DFT results

the reaction of Mo(CH2CHCH2)* with H* forming Mo* and CH3CHCH2* on Mo(111) was studied in r²SCAN+rVV10//rev-vdW-DF2 (remark: this method puts whole depositions too far uphill), where its surface reaction energy ΔE, each adsorbate in its own cell equals 0.70 eV. Within rev-vdW-DF2//r²SCAN+rVV10, the reaction OH* + BuSH → SBu* + H2O (BuSH = butanethiol) on (101) face of α-cristobalite (SiO2) bearing 4.9 single silanol groups per square nanometer (1.63 nm² cell) (remark: not checked against measurements; the gaseous product is hardly bound there) is found to have a ΔE_rxn (separated reactants → adsorbed products) of 0.50 eV. Within optB88-vdW//rev-vdW-DF2, C2H4* → 2 CH2* on Cu(111) (remark: not checked against measurements) is found to have a surface reaction energy ΔE, each adsorbate in its own cell of 1.81 eV. Within optB88-vdW//r²SCAN+rVV10, the reaction SiMe3(NMe2) → C5H14NSi* + H* (by C-H scission; SiMe3(NMe2) = (dimethylamino)trimethylsilane) on bare (0001) face of ruthenium (1.01 nm² cell) (remark: not checked against measurements) is found to have a ΔE_r for forming the adsorbed products from the non-interacting reactants, with the surface annealed of -1.68 eV. Within r²SCAN+rVV10//rev-vdW-DF2, the elementary step H2(ads) + F(ads) → HF(ads) + H(ads) on W(110) (remark: not checked against measurements) is found to have a surface reaction energy ΔE, each adsorbate in its own cell of 0.60 eV. Within rev-vdW-DF2//r²SCAN+rVV10, the reaction MoCl5 → MoCl4* + Cl* (dissociative adsorption) on TiN(100) surface, no adsorbates or surface termination groups (1.16 nm² cell) (remark: not checked against measurements) is found to have an E_rxn (product vs. separated reactants) of -5.97 eV. the reaction AlH2(N(CH3)3)* → AlH(N(CH3)3)* + H* on Ni(111) was studied in optB88-vdW//rev-vdW-DF2 (remark: this method puts whole depositions too far uphill), where its surface reaction energy ΔE, each adsorbate in its own cell equals -0.17 eV. Within rev-vdW-DF2//r²SCAN+rVV10, the reaction Hf(NMe2)4 → Hf(NMe2)3* + NMe2* (Hf(NMe2)4 = tetrakis(dimethylamido)hafnium) on bare WC(0001), ending in W (0.88 nm² cell) (remark: not checked against measurements) is found to have a ΔE_rxn (separated reactants → adsorbed products) of -2.92 eV. the surface step Rh(CH2CHCH2)2* + O* → Rh(CH2CHCH2)* + CH2CH(CH2)O* on the (211) face of rhodium was studied in RPBE//rev-vdW-DF2 (remark: this method puts whole depositions too far uphill), where its surface reaction energy ΔE, each adsorbate in its own cell equals 0.89 eV. The reaction AcOH → C2H3O2* + H* (by C-H scission; AcOH = acetic acid) on bare (111) face of platinum (1.07 nm² cell) was studied in optB88-vdW//r²SCAN+rVV10 (remark: not checked against measurements; its electronic state is in doubt), where its ΔE_r for forming the adsorbed products from the non-interacting reactants, with the surface annealed equals -0.54 eV. Within rev-vdW-DF2//r²SCAN+rVV10, the etch step *NbF + *F → NbF2(g) (the Nb is an adatom, and takes F from the terrace) on Nb(110) with 3.3 F/nm² on the terrace (1.23 nm² cell) (remark: not checked against measurements) is found to have a reaction energy excluding product desorption of 0.53 eV and a ΔE_rxn with the product adsorbed in its lowest-energy form found of -0.38 eV. the reaction CH3CNCH3* → CH3CNCH2* + H* on Ni/Si-terminated NiSi(111) was studied in r²SCAN+rVV10//rev-vdW-DF2 (remark: not checked against measurements), where its surface reaction energy ΔE, each adsorbate in its own cell equals -0.06 eV. Within rev-vdW-DF2, cleavage of fluorine from surface-bound SiH2F, with SiH2 and F both staying adsorbed, on C54-TiSi2(111) terminated by silicon (remark: not checked against measurements) is found to have a surface reaction energy ΔE, each adsorbate in its own cell of 0.09 eV. The etch step (*O)(*Si)(*SiH)SiH + F2(g) → (*O)(*SiH)SiHF + *SiF (F2 breaking the Si-Si back bond; O inserted in one of its back bonds) on Si(100)-2×1 with the dangling bond of every dimer atom saturated by one H (1.18 nm² cell) was studied in r²SCAN+rVV10 (remark: not checked against measurements), where its energy of reaction (infinitely separated reactants to product) equals -7.71 eV. the surface reaction CHNH_ads → CH_ads + NH_ads at the Al/Rh-terminated (110) surface of RhAl was studied in optB88-vdW//rev-vdW-DF2 (remark: not checked against measurements), where its surface reaction energy ΔE, each adsorbate in its own cell equals 0.12 eV. The reaction OH* + AcOH → OAc* + H2O (AcOH = acetic acid) on amorphous Ta2O5 with 4.7 OH/nm² (1.27 nm² cell) was studied in ωB97M-V//r²SCAN+rVV10 (remark: not checked against measurements; one patch of a glass that a learned potential made; the slab has a lower form), where its ΔE_rxn (separated reactants → adsorbed products) equals -1.21 eV, its net reaction energy with reactants and products at infinite separation equals 0.00 eV, its overall reaction energy, separated reactants to separated products (annealed surface) equals -0.33 eV and its energy cost of desorbing the volatile by-product equals 1.21 eV. Within optB88-vdW//rev-vdW-DF2, the reaction Co(tmeda)* → Co(CH3N(CH3)CH2CHN(CH3)CH3)* + H* on Co(0001) (tmeda: tetramethylethylenediamine) (remark: this method puts whole depositions too far uphill) is found to have a surface reaction energy ΔE, each adsorbate in its own cell of 0.50 eV. The reaction C3H9OSi* + H2O → C3H10OSi + OH* at a full inhibitor layer of (dimethylamino)trimethylsilane (bound by SiMe3(NMe2) + H* → SiC3H9* + C2H7N; 2.7 per nm²) on amorphous Al2O3 with 7.2 OH per nm² (1.11 nm² cell) was studied in optB88-vdW//r²SCAN+rVV10 (remark: r2SCAN+rVV10 missed its lab check on layers' densities and losses; one patch of a glass that a learned potential made; other bonds change too; the slab has a lower form), where its ΔE_rxn (separated reactants → adsorbed products) equals -0.19 eV, its net reaction energy with reactants and products at infinite separation equals 0.78 eV and its energy cost of desorbing the volatile by-product equals 0.97 eV. the reaction AlH2Cl* → AlHCl* + H* on Ir(111) was studied in optB88-vdW//rev-vdW-DF2 (remark: this method puts whole depositions too far uphill; a bond is so stretched that an adsorbate may be little more than its pieces), where its surface reaction energy ΔE, each adsorbate in its own cell equals 0.04 eV. The reaction 2 P (top layer) → P2(g) + a dimer vacancy (desorption of a group V dimer) at the two atoms of one dimer (bare P and bare P) on 2×1-reconstructed clean Ge(001) (2.56 nm² cell) was studied in rev-vdW-DF2//r²SCAN+rVV10 (remark: not checked against measurements), where its reaction energy with products at infinite separation equals 3.42 eV. Within r²SCAN on r²SCAN+rVV10 geometries, the reaction Si-H + H2 → Si-H + H2 of one molecule with one Si-H bond in a-Si:H with C_H = 10 at.% (simulation cell: H12Si108) (at one 1.49 Å bond picked for a low transition state, with the attacked Si bonded to 2 H and 2 Si, and the leaving H to 1 Si) (remark: the same calculation in r2SCAN+rVV10 missed its lab check on reaction energies; a learned potential made the glass; some cells of the glass have a lower form; an exchange, so it measures only a rearrangement of the glass) is found to have a reaction energy ΔE (from the isolated molecule and bare glass, byproduct released as gas, negative if favorable) of 0.00 eV. Within HSE06-D3(BJ)//r²SCAN+rVV10, the reaction Be (adatom) + Al (top layer) → Be (top layer) + Al (adatom) (an adatom's exchange into the top layer) on unpassivated clean AlAs(110) surface (1.36 nm² cell) (remark: not checked against measurements) is found to have a reaction energy of -0.20 eV. Within rev-vdW-DF2, the surface reaction OH(ads) → H(ads) + O(ads) on hexagonal MoSi2(10-11) with Si termination (remark: not checked against measurements) is found to have a surface reaction energy ΔE, each adsorbate in its own cell of -0.31 eV. the reaction H2* → 2 H* on Al-terminated γ-TiAl(110) was studied in RPBE//rev-vdW-DF2 (remark: not checked against measurements), where its surface reaction energy ΔE, each adsorbate in its own cell equals -0.81 eV.